Computed values

orthorhombic Mn5Ru in #38; SevenNet-0 (machine-learned potential); lowest optical phonon at the zone centre (negative if imaginary) 76.32 cm⁻¹